According to PBEsol+D3(BJ), Ca6Si2SO (C2/m) has a hole mass (harmonic mean over directions) of 0.186 m_e. At the hybrid DFT (HSE06) level, Al2BN2P (Imm2) shows a calculated band gap of 1.76 eV. According to PET-OMat-S (machine-learned potential), Ga2AlPd2Y (P-3m1) has a volume of 18.1 Å³/atom. At the hybrid DFT (HSE06) level, KSeO2F (P21/m) (+0.8% uniaxial strain along [100]) shows a calculated band gap of 5.20 eV. According to MVS, Al2In3P5 (Imm2) has a hole mass (harmonic mean over directions) of 0.339 m_e. At the DFT (PBEsol) level, GaTlRb2Se6 (Cm) (remark: doubtful: differences from other cells or methods may come from unequal k-meshes, smearings or other settings) shows a lowest optical phonon at the zone centre (negative if imaginary) of -85.22 cm⁻¹. At the rVV10 level, MnTiTe4 (P-3m1) (under 1.5 GPa pressure) shows a density of states within about 0.2 eV of the Fermi level of 0.606 states/eV per atom, a spin polarisation near the Fermi level of -20.24 % and a largest spin moment on one atom of 2.924 μB. At the DFT (r2SCAN) level, AlSiP (P3m1) shows a lattice constant a of 3.864 Å, a lattice constant c of 9.530 Å, a density of 2.319 g/cm³ and a mean distance to the nearest neighbour of 2.338 Å. At the DFT (r2SCAN) level, Sn3Ca2O8 (C2/m) (under 15 GPa pressure) shows a lowest optical phonon at the zone centre (negative if imaginary) of 116.0 cm⁻¹, a mean electronic relative permittivity of 3.441 and a long-wavelength refractive index (mean over directions) of 1.855. At the hybrid DFT (HSE06) level, RuAgO3 (Pmmm) shows a density of states within about 0.2 eV of the Fermi level of 0.161 states/eV per atom. According to MACE-MPA-0 (machine-learned potential), ZnMoV2 (P4/nmm) has a shear modulus (Hill average) of 45.84 GPa, a Young's modulus (Hill average) of 126.4 GPa, an elastic constant C11 of 274.0 GPa, an elastic constant C12 of 122.2 GPa, an elastic constant C13 of 132.3 GPa and an elastic constant C33 of 243.8 GPa. According to r2SCAN+SOC, NbTa2ZrSi2 (Cm) has a formation energy of -0.65 eV/atom. At the hybrid DFT (HSE06) level, Zn3Mg2Se4Te (R3m) (uniaxial ε_[1-100] = -3.6%, ε⊥ = 0) (remark: without LO-TO splitting) shows a highest zone-center phonon of 351 cm-1. At the hybrid DFT (HSE06) level, ZnCu2CdO4 (P-42m) shows a transverse speed of sound in a polycrystal of 2.626 km/s and an elastic Debye temperature of 385.2 K. At the AM05 level, ZnZr2N (P6_3/mmc) shows a calculated band gap of 0.00 eV. According to DFT (r2SCAN), Ga2CuAsS2 (I-4m2) has a formation energy of -0.60 eV/atom. According to DFT (r2SCAN), SrZnSn (P63/mmc) has a density of states within about 0.2 eV of the Fermi level of 0.207 states/eV per atom. According to DFT (PBEsol), PbBaSr2Te4 (P2/m) has a bulk modulus of 36 GPa. At the DFT (r2SCAN) level, Zn2GeSiSb2As2 (C2) shows a formation energy of -0.11 eV/atom. According to hybrid DFT (HSE06), MAX-phase InZr2N (+2% biaxial strain parallel to (11-20)) has a lowest optical phonon at the zone centre (negative if imaginary) of 61.28 cm⁻¹. According to PBEsol+D4, CdNa2SiSe4 (I-42m) has a volume of 22.4 Å³/atom. According to r2SCAN+SOC, Ga2Zn2MgSr (P-3m1) has a volume of 20.6 Å³/atom. According to DFT (r2SCAN), Al3Pd2Ba (P6/mmm) has a formation energy of -0.62 eV/atom. According to DFT (PBEsol), Al4As3Sb (Pmm2) (-0.5% biaxial strain parallel to (001)) has a volume of 24.3 Å³/atom.